HSE run on GaScZnO₄ in P2₁/m finished: calculated band gap = 4.14 eV
r²SCAN+rVV10 run on Nb₂Te in C2/m finished: energy of formation = -0.34 eV/atom